PBEsol predicts that lithium calcium aluminium fluoride (LiCAF) ((0001) plane strained biaxially by +1.5%) has an electron effective mass of 0.58 electron masses.

rev-vdW-DF2 predicts that tetragonal SrSnF4 (P4/nmm) has an electron effective mass of 0.69 electron masses.

r2SCAN predicts that an ultrathin sheet of Mo2S3Se (uniaxial ε = +0.75% along the shortest lattice translation) has an electron effective mass of 0.45 electron masses.

RPBE gives SiO2 (I4/mcm) an electron effective mass of 0.47 electron masses. In experiments on SiO2 (amorphous), the electron mass is 0.5 m_e (film, tunnelling effective mass, thermally grown thin oxide, Fowler-Nordheim tunnelling).

PBEsol gives monoclinic NaGeI3 (P2_1/m) (remark: doubtful: it relaxed to a cell whose proportions differ from the given one's by over 8%) an electron effective mass of 0.27 electron masses.

rSCAN predicts that gamma-P3N5 (Imm2) (-3.6% biaxial strain in the (001) plane, other dimensions held) has an electron effective mass of 1.26 electron masses.

PBEsol gives monoclinic Al12As9SbP2 (Pm) ((010) plane strained biaxially by -1.2%) an electron effective mass of 0.31 electron masses.

r2SCAN gives an ultrathin sheet of WMoSe4 (strained +1% along both in-plane axes) an electron effective mass of 0.39 electron masses.

PBEsol gives monoclinic SnSiO4 (P2_1) an electron effective mass of 0.59 electron masses.

LDA gives SnSb2O6 (R3) (+1.5% uniaxial strain along [11-20], other dimensions held) an electron effective mass of 1.42 electron masses.

PBEsol gives rhombohedral Ge3Si7 (R3m) an electron effective mass of 0.26 electron masses.

r2SCAN gives tetragonal BaCaHf2O6 (P4/mmm) (pressurized to 10 GPa) an electron effective mass of 0.48 electron masses.

GFN1-xTB (tight binding) gives monoclinic SnSi5C6 (Cm) ((001) plane strained biaxially by -3%) (remark: doubtful) an electron effective mass of 0.42 electron masses.

LDA predicts that HfWO5 (Pmn21) has an electron effective mass of 0.73 electron masses.

LDA predicts that cubic perovskite lead metastannate (pressurized to 3 GPa) has an electron effective mass of 0.21 electron masses.

LAK predicts that monoclinic HfZrCl8 (P2) ((001) plane strained biaxially by +3%) (remark: doubtful) has an electron effective mass of 7.18 electron masses.

r2SCAN+D3(BJ) predicts that rhombohedral AlGa3O6 (R3) ((0001) plane strained biaxially by -1.5%) has an electron effective mass of 0.29 electron masses.

r2SCAN predicts that rhombohedral SrPbCl4 (R-3m) has an electron effective mass of 0.78 electron masses.

PBE predicts that rhombohedral Mg3AlGaO6 (R3m) has an electron effective mass of 0.33 electron masses.

PBE gives orthorhombic HfTiSi2O8 (Immm) an electron effective mass of 0.80 electron masses.

PBE predicts that willemite-II trisilicon tetranitride (uniaxially strained by +1.5% along [001]) (remark: doubtful) has an electron effective mass of 0.72 electron masses. In the lab, Si3N4 (amorphous) shows an electron mass of 0.5 m_e (film, approximate value).

PBE predicts that trigonal ScGaN2 (P3m1) (lattice fixed to that of ScAlN2) has an electron effective mass of 0.22 electron masses.

vdW-DF-cx predicts that SnSi2O6 (C2) (-0.8% biaxial strain in the (001) plane) has an electron effective mass of 0.59 electron masses.

PBE gives tetragonal titanium orthosilicate (I-4) (remark: doubtful) an electron effective mass of 3.76 electron masses.

LDA predicts that monoclinic chromium phosphorus tetrasulfide (C2/m) ((001) plane strained biaxially by -2.25%) (remark: doubtful) has an electron effective mass of 0.50 electron masses.

r2SCAN predicts that tetragonal Cd2ZnS3 (I-4m2) (uniaxially strained by +2% along [100]) has an electron effective mass of 0.17 electron masses.

r2SCAN+D3(BJ) predicts that tetragonal tellurium(II) bromide (P4_2/mnm) has an electron effective mass of 0.47 electron masses.

PBEsol gives PbMgS2 (R3m) an electron effective mass of 0.54 electron masses.

PBEsol gives monoclinic Al6P3As2Sb (Cm) (remark: doubtful: it relaxed to a cell whose proportions differ from the given one's by over 8%) an electron effective mass of 0.32 electron masses.

LDA predicts that monoclinic Sn2CO6 (C2) has an electron effective mass of 0.35 electron masses.

PBEsol gives hexagonal ZrSiC2 (P6_3mc) ((10-10) in-plane biaxial strain of -3%, no out-of-plane cell relaxation) (remark: doubtful: the k-points may have missed a band edge, or a crossing of bands) an electron effective mass of 0.20 electron masses.

PBEsol predicts that tetragonal lanthanum orthoniobate (P-4m2) (remark: doubtful) has an electron effective mass of 0.65 electron masses.